First-principles data

We ran r²SCAN on the (100) facet of V5Mo7 (No. 12) (thickness t = 12.9 Å) and found that its workfunction is 4.62 eV.
We ran DFT-LDA on the (101) surface of Ti5ZnSb2 (I4/mcm) (6.9 Å film) and found that its workfunction is 3.49 eV.
When the (100) facet of Ti3Pd7 (No. 12) (thickness t = 13.7 Å) is calculated with GGA-PBEsol, the workfunction is 3.65 eV.
When the (0001) facet of Zn4Al (No. 166) (thickness t = 10.9 Å) is calculated with HSEsol, the workfunction is 4.36 eV.